Calculated properties

MACE-MPA-0 (machine-learned potential) run on Cr4 V3 W1 (Im3̄m) finished: mean atomic volume = 12.9 Å^3/atom
GAM run on double perovskite LiLa₂SbO₆, neutral H interstitial, 40-atom cell, chemical potentials of the pure elements (remark: doubtful: it includes the strain energy of another functional's geometry) finished: formation enthalpy = 2.13 eV
PET-OMat-S (machine-learned potential) run on Ag1 In2 Sb1 Te2 (010) surface (Cmc2₁), 11.8 Å slab finished: surface formation energy = 0.18 J/m2
PBEsol run on Al4 Rh1 Ru3 (P4/mmm) finished: B_0 = 218 GPa
HSE06 run on WMoAl2N4 (P3m1) finished: calculated gap between the highest occupied and lowest unoccupied levels = 0.020 eV
HSE06 run on B2 Ba2 O6 Sr1 (C2/m) finished: calculated largest gap near E_F = 5.328 eV, calculated gap between the highest occupied and lowest unoccupied levels = 5.328 eV
r²SCAN+D3(BJ)+SOC run on La2 Mg4 Pd1 Pt1 (010) surface (Amm2), 8.5 Å slab finished: electron work function = 3.25 eV
r2SCAN run on M-type gadolinium tantalate (C2/c), substitutional Sn impurity at the Ta site, site fraction 1/4 finished: substitutional energy = 7.34 eV
MACE-MPA-0+D3(BJ) (machine-learned potential) run on Al1 As6 Ga1 In4 (C222), substitutional Pb impurity at the In site (site 1 of 2), site fraction 1/8 finished: substitutional energy = 1.04 eV
r2SCAN run on Ag1 Pd6 Pt1 (P4/mmm), substitutional Ni impurity at the Pt site, site fraction 1/4 (remark: doubtful) finished: net spin magnetic moment per cell = 9.986 μB
HISS run on Mo2 Ta1 W1 (010) surface (Imm2), 9.0 Å slab finished: calculated band-gap energy = 0.00 eV
r2SCAN run on Nb2AlSb3 (P-4m2), neutral He interstitial, 24-atom cell, from the pure elements finished: formation enthalpy = 2.76 eV
HSE06 run on Pb2 S3 Se3 Sn4 (101̄0) surface (P3̄m1), 3.6 Å slab finished: calculated band-gap energy = 1.15 eV
rev-vdW-DF2 run on CsMo3Te3 (P63/m), (10-10) surface, 8.7 Å film (remark: doubtful: it includes the strain energy of another functional's geometry) finished: surface formation energy = 0.24 J/m2
HSE06 run on AgCdHgAlTe4 (I-4) finished: calculated band-gap energy = 1.36 eV
rVV10 run on Al1 Cu3 In2 Se6 (C2) finished: avg. distance from Al to its 8 NNs = 2.667 Å, avg. distance from In to its 8 NNs = 2.803 Å